Calculated properties

SiMe3(NMe2) adsorbed on bare TiN(111), ending in Ti, coverage 1.08 per nm², intact
functional: rev-vdW-DF2
remark: at best metastable, as a reacted form is lower in r2SCAN+rVV10
shortest adsorbate–surface N–Ti distance: 2.41 angstrom